Computed values

Formula; System; Functional; Remark; Electron barrier shift ΔΦe at the upper interface (nonstoichiometric minus stoichiometric) [eV]
a shorted capacitor of polar (Pca21) ZrO2 (001) between W(110) electrodes; 8 cation planes thick, bcc W strained to fit the film, abrupt single-domain model, polarization counted from cubic fluorite, with 1/2 O added and 1/2 H added for each outermost cation at its top interface, polarized away from the top interface; RPBE on r2SCAN+rVV10 geometries; not checked against measurements; -0.16
shorted FeCAP made of (001)-oriented Pca21 Hf0.5Zr0.5O2 and (111)-oriented, titanium-terminated TiN electrodes; 8 cation planes thick, ordered alloy, rock-salt TiN strained to fit the film, abrupt single-domain model, polarization counted from cubic fluorite, with Y in place of all the outermost cations and 1/2 O removed for each outermost cation at its top interface, polarized away from the top interface; LDA on r2SCAN+rVV10 geometries; "not checked against measurements; the film became distorted at an interface; the reference film became distorted at an interface"; 0.81